Calculated properties

1. hexagonal UFe3B2 (No. 191), neutral v_B defect, 36-atom simulation cell: HSE06 density of states within about 0.4 eV of the Fermi energy 0.390 states/eV per atom
2. tetragonal Zr5Ru (No. 123): vdW-DF-cx density of states within about 0.4 eV of the Fermi energy 1.157 states/eV per atom
3. orthorhombic La5Pd2Ga (No. 69), neutral v_Ga defect, 32-atom simulation cell: PBEsol (remark: doubtful: the average over energy may be far from the value at the Fermi level itself, and can even change the other way) density of states within about 0.4 eV of the Fermi energy 1.195 states/eV per atom
4. SrMgPd2Ga (I-4m2): OFR2 density of states within about 0.4 eV of the Fermi energy 0.458 states/eV per atom
5. NiAs-type AlAs (P63/mmc), S substituting for As, 16.7% S: r²SCAN density of states within about 0.4 eV of the Fermi energy 0.150 states/eV per atom
6. rhombohedral Ta2PtAl3 (No. 166), neutral Pt_Ta defect, 24-atom simulation cell: HSE12 density of states within about 0.4 eV of the Fermi energy 0.286 states/eV per atom
7. NbPtSi (Pnma), Zn substituting for Pt, 1 in 8: r²SCAN density of states within about 0.4 eV of the Fermi energy 0.461 states/eV per atom
8. tetragonal YRuRh2C (No. 123), neutral Ru_Rh defect, 30-atom simulation cell: r²SCAN density of states within about 0.4 eV of the Fermi energy 0.507 states/eV per atom
9. monoclinic ZrSnS3Se (No. 8), Br_S defect (site 4 of 6), dopant: Br, 16.7%: PBEsol density of states within about 0.4 eV of the Fermi energy 0.234 states/eV per atom
10. rhombohedral AgCu6 (No. 148), Pt_Ag defect, 1-in-4 replacement: r2SCAN+SOC density of states within about 0.4 eV of the Fermi energy 0.304 states/eV per atom
11. tetragonal Ti2TaSn (No. 131), neutral Ta_Sn defect, 32-atom simulation cell: HSE06 density of states within about 0.4 eV of the Fermi energy 0.938 states/eV per atom
12. orthorhombic iron monoboride (FeB) (No. 63), Mo_Fe defect, 1-in-12 replacement: AM05 density of states within about 0.4 eV of the Fermi energy 0.741 states/eV per atom, spin polarisation in the vicinity of the Fermi level -41.33 %, net spin magnetisation per cell 17.35 μB, maximum atom-resolved spin moment 1.748 μB
13. 1T-titanium diselenide (No. 164), Si_Ti defect, 1-in-9 replacement: HSEsol density of states within about 0.4 eV of the Fermi energy 0.124 states/eV per atom
14. trigonal Nb3VGa2C2 (No. 156): PBEsol density of states within about 0.4 eV of the Fermi energy 0.451 states/eV per atom
15. tetragonal Hf3Si2 (No. 127): HSE06 density of states within about 0.4 eV of the Fermi energy 0.500 states/eV per atom
16. rhombohedral HfTaC2 (No. 166), neutral v_Hf defect, 28-atom simulation cell: WC density of states within about 0.4 eV of the Fermi energy 0.215 states/eV per atom
17. cubic Li2PdSb (No. 216), neutral v_Sb defect, 32-atom simulation cell: mBEEF density of states within about 0.4 eV of the Fermi energy 0.313 states/eV per atom
18. tetragonal LaCu6Si2 (No. 123), neutral v_Cu defect (8-fold site), 36-atom simulation cell: HISS density of states within about 0.4 eV of the Fermi energy 0.281 states/eV per atom
19. tetragonal Y4Ge2N (No. 139), Sn_Ge defect, 1-in-10 replacement: r2SCAN+SOC density of states within about 0.4 eV of the Fermi energy 0.603 states/eV per atom
20. hexagonal Y6FeTe2 (No. 189), Cl_Te defect, 1-in-6 replacement: HSE12s density of states within about 0.4 eV of the Fermi energy 0.770 states/eV per atom, spin polarisation in the vicinity of the Fermi level 20.37 %, net spin magnetisation per cell 5.351 μB, maximum atom-resolved spin moment 3.478 μB
21. cubic HfU3N4 (No. 221): LDA density of states within about 0.4 eV of the Fermi energy 1.402 states/eV per atom, spin polarisation in the vicinity of the Fermi level 23.43 %, Hill-averaged shear modulus GH 107.7 GPa, isotropic Young's modulus in the Voigt–Reuss–Hill (VRH) scheme 284.5 GPa, highest Gamma-point phonon wavenumber of the calculated cell 464.2 cm^-1, maximum atom-resolved spin moment 0.542 μB
22. orthorhombic Fe5CoPd3Pt (No. 25): PBEsol density of states within about 0.4 eV of the Fermi energy 0.866 states/eV per atom, spin polarisation in the vicinity of the Fermi level -48.56 %, maximum atom-resolved spin moment 2.969 μB, Fe5CoPt4–Fe5CoPd4 mixing energy (Pmmm endmembers as reference) 0.681 meV/atom
23. Zr4ZnO2 (P21/m), neutral Zn vacancy, 28-atom cell: HISS density of states within about 0.4 eV of the Fermi energy 0.382 states/eV per atom
24. MgAu2Sn (P4/mmm): EV93 density of states within about 0.4 eV of the Fermi energy 0.330 states/eV per atom
25. cubic Co23B6 (No. 225), As_Co defect (next to 3 B), 1-in-23 replacement: r2SCAN+rVV10 density of states within about 0.4 eV of the Fermi energy 0.839 states/eV per atom, spin polarisation in the vicinity of the Fermi level -62.90 %, net spin magnetisation per cell 33.78 μB, maximum atom-resolved spin moment 2.300 μB
26. trigonal CoPdNi (No. 156), Au_Ni defect (site 3 of 4), dopant: Au, 8.33%: r²SCAN density of states within about 0.4 eV of the Fermi energy 0.997 states/eV per atom, spin polarisation in the vicinity of the Fermi level -65.11 %, net spin magnetisation per cell 34 μB, maximum atom-resolved spin moment 2.030 μB
27. tetragonal La2ZnIn (No. 123), neutral v_In defect, 32-atom simulation cell: PBEsol density of states within about 0.4 eV of the Fermi energy 0.929 states/eV per atom
28. trigonal ordered PdSe0.75S1.25 (No. 156): vdW-DF3-opt1 density of states within about 0.4 eV of the Fermi energy 0.365 states/eV per atom
29. InGa4PN3Sb (Cm): optPBE-vdW (remark: doubtful) density of states within about 0.4 eV of the Fermi energy 0.115 states/eV per atom
30. tetragonal MgLa2Au3Ga4 (No. 115): r2SCAN+SOC density of states within about 0.4 eV of the Fermi energy 0.463 states/eV per atom
31. hexagonal TiTaAlC (No. 187), B_C defect, 1-in-8 replacement: HISS density of states within about 0.4 eV of the Fermi energy 0.224 states/eV per atom
32. normal spinel nickel aluminate: PBEsol density of states within about 0.4 eV of the Fermi energy 0.431 states/eV per atom, spin polarisation in the vicinity of the Fermi level -99.96 %, Hill-averaged shear modulus GH 53.21 GPa, isotropic Young's modulus in the Voigt–Reuss–Hill (VRH) scheme 146.9 GPa, C11 234.0 GPa, C12 190.2 GPa